DFT results

1. α-quartz SiO2 (P3221), F on O's site next to Mg on Si's site, charge -1, C1 symmetry: PBEsol at r2SCAN's lattice length of the defect's F-Si bond 1.619 Å
2. Al(N(CH3)2)Cl/RhAl(110) (Al/Rh termination): rev-vdW-DF2 smallest bond length between Al of the adsorbate and Rh of the surface 2.53 Å, shortest bond from adsorbate Al to surface Al 2.70 Å, smallest bond length between N of the adsorbate and Al of the surface 2.05 Å, internal Al-N bond length of the adsorbate 1.94 Å, internal C-N bond length of the adsorbate 1.48 Å, internal Al-Cl bond length of the adsorbate 2.14 Å